Calculated properties

TASK gives BeCaAsH in #156 (using the CaBePH cell parameters) an effective mass of electrons of 0.51 mₑ.
MACE-MPA-0+D3(BJ) (machine-learned potential) gives ordered AlSb0.6As0.4 in #5 an average volume per atom of 26.1 Å³/atom.
DFT-r2SCAN gives Mo2ZrSe8 in #12 (remark: doubtful: it includes the strain energy of another functional's geometry) a formation energy per atom of -0.45 eV atom⁻¹.
HSEsol predicts that Pt2Ag3 in I4/mmm has an average volume per atom of 15.8 Å³/atom.
DFT-PBEsol gives GaAu2Mg in #194 (biaxially strained by +1.5% in the (11-20) plane, cell otherwise fixed) an electronic DOS in a window of about ±0.2 eV centered on the Fermi energy of 0.223 states/eV per atom, a ΔE vs. the undeformed cell of 5.415 meV atom⁻¹ and an average in-plane normal stress (+ tensile, − compressive) of 3.221 GPa.
HSE06+D3 gives C20H16Br2 in #2 (ε_biax = -0.75% in the (001) plane) (remark: doubtful) a hole effective mass (harmonic mean over directions) of 6.381 mₑ.
HSE06@PBE predicts that ordered HfGe0.5Si0.5O4 in #115 (ε_biax = +1% in the (001) plane) has a calculated energy gap of 4.34 eV.
PBEsol+DMFT predicts that Mn2PbS6 in #162 (remark: not the ground state) has a largest screened d-shell local moment in the paramagnetic phase of 2.539 Bohr magnetons and a largest instantaneous d-shell magnetic moment of 2.948 Bohr magnetons.
DFT (LDA) predicts that VClBr3 in #31 has an electronic DOS in a window of about ±0.2 eV centered on the Fermi energy of 0.957 states/eV per atom, a spin polarization ratio near the Fermi energy of 100 % and a largest on-site spin moment of 1.041 Bohr magnetons.
r2SCAN+D3(BJ) predicts that ordered WSe1.25S0.75 in #8 (under uniaxial strain of -1.5% in the [010] direction) has a calculated lowest direct bandgap of 1.485 eV.
MS1 gives Zn2GaZr in #139 an electronic DOS in a window of about ±0.2 eV centered on the Fermi energy of 0.539 states/eV per atom and a mean Fermi velocity ⟨vF⟩ of 5.821 10⁵ m/s.
RS-DDH predicts that CuCsF6 in #148 has a calculated energy gap of 4.79 eV.